Calculated properties

SnSi<sub>11</sub> (#8) | PBEsol | d<sub>min</sub>(Sn–first shell): 2.500 Å | maximum first-shell Sn–neighbour separation r<sub>max</sub>: 2.548 Å
Sn<sub>4</sub>S<sub>5</sub>Se<sub>3</sub> (#8) | PBEsol | d<sub>min</sub>(Sn–first shell): 2.570 Å | maximum first-shell Sn–neighbour separation r<sub>max</sub>: 2.701 Å
Sn<sub>2</sub>S<sub>3</sub>Se (#8) | PBE+D3(BJ) | d<sub>min</sub>(Sn–first shell): 2.579 Å | maximum first-shell Sn–neighbour separation r<sub>max</sub>: 2.706 Å
AuCu<sub>3</sub>Sn<sub>4</sub> (#12) | PBEsol | d<sub>min</sub>(Sn–first shell): 2.650 Å | maximum first-shell Sn–neighbour separation r<sub>max</sub>: 2.794 Å
SnGeSiN<sub>4</sub> (#11) | LDA | d<sub>min</sub>(Sn–first shell): 1.977 Å | maximum first-shell Sn–neighbour separation r<sub>max</sub>: 2.034 Å
Sn4S7Se (Pm) | PBE+D3(BJ) | d<sub>min</sub>(Sn–first shell): 2.578 Å | maximum first-shell Sn–neighbour separation r<sub>max</sub>: 2.692 Å
Ag<sub>3</sub>Cu<sub>3</sub>Sn<sub>2</sub> (#6) | LDA | d<sub>min</sub>(Sn–first shell): 2.697 Å | maximum first-shell Sn–neighbour separation r<sub>max</sub>: 3.010 Å
SnSiGe2 (Pm) | r2SCAN | d<sub>min</sub>(Sn–first shell): 2.570 Å | maximum first-shell Sn–neighbour separation r<sub>max</sub>: 2.644 Å
Sn<sub>3</sub>Ge<sub>3</sub>N<sub>8</sub> (#6) | PBE | d<sub>min</sub>(Sn–first shell): 1.999 Å | maximum first-shell Sn–neighbour separation r<sub>max</sub>: 2.091 Å
Na<sub>4</sub>SnO<sub>3</sub> (#9) | r2SCAN | d<sub>min</sub>(Sn–first shell): 2.028 Å | maximum first-shell Sn–neighbour separation r<sub>max</sub>: 2.040 Å
SnGe (#12) | PBEsol | d<sub>min</sub>(Sn–first shell): 2.843 Å | maximum first-shell Sn–neighbour separation r<sub>max</sub>: 3.317 Å
Ag<sub>5</sub>CuSn<sub>2</sub> (#6) | PBEsol | d<sub>min</sub>(Sn–first shell): 2.821 Å | maximum first-shell Sn–neighbour separation r<sub>max</sub>: 3.018 Å